Calculated properties

3C-silicon carbide [F4̄3m], F at an interstitial site, charge state +1, free-carrier scattering neglected
functional: PBEsol (partly with r²SCAN force constants) + T-matrix and Boltzmann transport
remark: the same calculation in r2SCAN missed its lab check on dopants that give free carriers; the defect's scattering is probably a little low; may not be converged in the phonon mesh; from a small supercell, whose images affect the defect strongly; rough, as an atom is too loosely held to be harmonic
lattice thermal conductivity at 300 K (1e17 defects/cm³): 482 W/(m K)
lattice thermal conductivity at 300 K (1e18 defects/cm³): 476 W/(m K)
lattice thermal conductivity at 300 K (1e19 defects/cm³): 431 W/(m K)
lattice thermal conductivity at 300 K (1e20 defects/cm³): 281 W/(m K)
lattice thermal conductivity at 300 K (1e21 defects/cm³): 127 W/(m K)